{"formula": "Au2Cd3K", "sg": "P6/mmm", "xc": "DFT-r2SCAN", "density [g/cm³]": 8.63, "energy above competing phases [meV/atom]": 25, "cohesive energy [eV/atom]": 2.07, "states at Fermi level [per eV per atom]": 0.30}
{"formula": "Al2MgPt", "sg": "Cmcm", "xc": "DFT-r2SCAN", "volume [Å³ per atom]": 17.1}
{"formula": "(010)-oriented monoclinic copper germanium sulfide surface", "xc": "DFT-r2SCAN", "remark": "on (010), C next to Ge, H to S", "barrier to splitting adsorbed CH4 in r2SCAN [eV]": 1.75, "barrier to splitting gaseous CH4 in r2SCAN [eV]": 1.671, "energy of CH4's fragments side by side in r2SCAN [eV]": -0.03, "transition-state energy for splitting CH4 in r2SCAN [eV]": 1.67}
{"formula": "HfZr4N6", "sg": "Cmcm", "xc": "DFT-PBEsol", "density [g/cm³]": 7.94, "energy above competing phases [meV/atom]": 34, "states at Fermi level [per eV per atom]": 0.27}
{"formula": "Ag4In3", "sg": "I4/mmm", "xc": "DFT-r2SCAN", "volume [Å³ per atom]": 20.0}
{"formula": "double perovskite La2NiO6Os", "xc": "DFT-r2SCAN", "volume [Å³ per atom]": 12.4}
{"formula": "CrMn2O9Pb2", "sg": "P-1", "xc": "r²SCAN+U", "bulk modulus [GPa]": 68}
{"formula": "GaGeNi", "sg": "F-43m", "xc": "DFT-r2SCAN", "shear modulus [GPa]": 43, "Young's modulus [GPa]": 116}
{"formula": "GeN2Zr3", "sg": "P63/mmc", "xc": "DFT-r2SCAN", "shear modulus [GPa]": 100, "Young's modulus [GPa]": 257}
{"formula": "N2SrZn2", "sg": "P-3m1", "xc": "DFT-HSE06", "volume [Å³ per atom]": 13.4}
{"formula": "Ni2O9V4", "sg": "Cc", "case": "neutral nickel vacancy", "xc": "r²SCAN+U", "change of the net moment by a vacancy [μB]": 0.00}
{"formula": "Nb2O8TiZn", "sg": "C2/c", "xc": "DFT-HSE06", "calculated least direct gap [eV]": 4.64, "density [g/cm³]": 5.37, "energy above competing phases [meV/atom]": 11}
{"formula": "(111)-oriented Pd2Se surface", "sg": "Pnma", "xc": "DFT-r2SCAN", "work function [eV]": 5.13}
{"formula": "(021)-oriented Fe8Ga7O48PdTe8 surface", "sg": "C2", "xc": "DFT-r2SCAN", "surface energy [J/m²]": 1.03}
{"formula": "Mg3PdCu", "sg": "Cmcm", "xc": "DFT-r2SCAN", "volume [Å³ per atom]": 16.8}
{"formula": "Pt3Te2", "sg": "Cmcm", "xc": "DFT-r2SCAN", "density [g/cm³]": 13.75, "energy above competing phases [meV/atom]": 231, "cohesive energy [eV/atom]": 4.39, "states at Fermi level [per eV per atom]": 0.52}